Computed values

We ran r²SCAN + SOC on BFe2GeSc2Si (No. 8) and found that its magnetocrystalline anisotropy energy per unit volume is 0.087 MJ/m³ and its magnetic anisotropy energy (MAE) is 0.028 meV per magnetic atom. When Sr6Al7O16 (strontium aluminum oxide) (No. 220) (absolute temperature 300 K) is calculated with r2SCAN meta-GGA (remark: metallic, and in good metals electrons carry most of the heat; the lattice part leaves out scattering by electrons, so may be too high), the lattice thermal conductivity at a crystallite size of 100 nm is 2.4 W m-1 K-1, the volumetric heat capacity at constant volume is 1.88 MJ/(m³ K), the heat-capacity-weighted phonon–phonon linewidth in per cent of frequency is 2.0 and the third-order anharmonic force in classically sampled thermal configurations as a percent of the harmonic force is 16. When aluminum at the germanium position (Al_Ge) in GeO6SbSc (No. 102) (under the most favorable growth conditions for the defect) is calculated with r²SCAN with HSE06 band edges (remark: further charges may be stable), the formation energy with the Fermi level at midgap is 0.57 eV. When VCo9Al2 intermetallic (No. 123) is calculated with r²SCAN + SOC, the V orbital moment for magnetization along the c axis is -0.020 Bohr magnetons. We ran HSE06 hybrid DFT on F2Mn3O4 (No. 14) and found that its calculated E_gap is 1.1 eV. We ran r²SCAN+rVV10 with HSE06 band edges on an oP10-CrB4(100)/orthorhombic BiInO3(100) Schottky contact (remark: this method failed a lab check: a barrier's change between two metals on one substrate) and found that its Schottky barrier Φn is 0.76 eV. When VRh4Ge2 (vanadium rhodium germanide) (No. 166) is calculated with r2SCAN meta-GGA, the EFG tensor eigenvalue Vzz for V is 8.60 ×10²¹ V/m², the V-site field-gradient asymmetry parameter is 0.05, the size of the V NMR quadrupolar coupling CQ is 10.8 MHz, the highest V NQR frequency is 2.32 MHz, the EFG tensor eigenvalue Vzz for Ge is 0.76 ×10²¹ V/m² and the Ge-site field-gradient asymmetry parameter is 0.03. We ran r²SCAN with HSE06 band edges on Dy on Hf's site in Hf7TiO16 (P1) (site 1a at 0.97 0.99 0.49, in the growth that favours it most) and found that its energy of formation for net charge 0 with the electron chemical potential at the VBM is 1.88 eV and its energy of formation for net charge -1 with the electron chemical potential at the VBM is 2.76 eV.